Computed values

tetragonal BaMnNi₃ZnGaGeAs (space group #129) was studied in r²SCAN, where its volumetric mass density equals 6.93 g/cm3, its energy above the convex hull of competing phases equals 70 meV per atom, its cohesive energy per atom equals 3.87 eV per atom and its N(EF) equals 0.55 per eV per atom.
Within r²SCAN, orthorhombic Ba₃Sc₂P₄ (space group #62) is found to have a volumetric mass density of 3.74 g/cm3, an energy above the convex hull of competing phases of 48 meV per atom and a cohesive energy per atom of 4.48 eV per atom.
Measurements on SiTe2 (CdI2 type, P-3m1) find a density of 4.39 g/cm³ (pycnometry). SiTe2 (space group Ibam) was studied in r²SCAN, where its volumetric mass density equals 4.17 g/cm3, its energy above the convex hull of competing phases equals 24 meV per atom and its cohesive energy per atom equals 3.15 eV per atom.
Within r²SCAN+U, triclinic Cr₂GeO₅ (space group #2) is found to have a volumetric mass density of 5.40 g/cm3 and an energy above the convex hull of competing phases of 30 meV per atom.
As measured, VO(OH) (montroseite, Pnma) has a density of 4 g/cm³. monoclinic VO(OH) (vanadium(III) oxide hydroxide) (space group #7) was studied in r²SCAN+U, where its volumetric mass density equals 4.19 g/cm3 and its energy above the convex hull of competing phases equals 13 meV per atom.
monoclinic Ge₂Sb₂Te₂Se₃ (space group #12) was studied in vdW-DF3-opt2, where its volumetric mass density equals 5.93 g/cm3 and its energy above the convex hull of competing phases equals 44 meV per atom.
Within r²SCAN+rVV10, trigonal MnV₅Te₆ (space group #162) is found to have a volumetric mass density of 6.49 g/cm3, an energy above the convex hull of competing phases of 6 meV per atom and a cohesive energy per atom of 4.19 eV per atom.
Within r²SCAN, BaZr(BO3)2 (space group R-3c) is found to have a volumetric mass density of 4.37 g/cm3, an energy above the convex hull of competing phases of -29 meV per atom and a cohesive energy per atom of 6.87 eV per atom.
monoclinic La₅Al₁₂ (space group #12) was studied in r²SCAN, where its volumetric mass density equals 3.97 g/cm3, its energy above the convex hull of competing phases equals 87 meV per atom, its cohesive energy per atom equals 4.12 eV per atom and its N(EF) equals 0.45 per eV per atom.
Ca2LaGaS5 (space group Pnma) was studied in r²SCAN, where its volumetric mass density equals 3.53 g/cm3, its energy above the convex hull of competing phases equals 128 meV per atom and its cohesive energy per atom equals 4.77 eV per atom.
Within r²SCAN+U+rVV10, 3R-copper indium oxide is found to have a volumetric mass density of 6.44 g/cm3 and an energy above the convex hull of competing phases of 15 meV per atom.
Within r²SCAN+U, monoclinic Cs₅Ni₂Fe₃O₁₀ (space group #9) is found to have a volumetric mass density of 5.10 g/cm3 and an energy above the convex hull of competing phases of 153 meV per atom.
Within r²SCAN+U, tetragonal Ba₃V₂O₇ (space group #139) is found to have a volumetric mass density of 6.17 g/cm3 and an energy above the convex hull of competing phases of 52 meV per atom.
Within r²SCAN+rVV10, tetragonal WFeBi₂ (space group #129) is found to have a volumetric mass density of 11.75 g/cm3, an energy above the convex hull of competing phases of 99 meV per atom, a cohesive energy per atom of 4.50 eV per atom and a N(EF) of 0.57 per eV per atom.
Within r²SCAN+rVV10, monoclinic SbTe₂ (space group #12) (spin-unpolarized) is found to have a volumetric mass density of 6.31 g/cm3, a cohesive energy per atom of 2.67 eV per atom and a N(EF) of 0.107 per eV per atom.
Within r²SCAN, monoclinic CaZnHf₂N₄ (space group #8) is found to have a volumetric mass density of 8.62 g/cm3 and a cohesive energy per atom of 5.91 eV per atom.